Calculated properties

W diffusion in fcc Rh (bulk) | DFT-PBEsol (remark: the same calculation in r2SCAN missed its lab check) | sum of migration energy and any defect formation energy 4.44 eV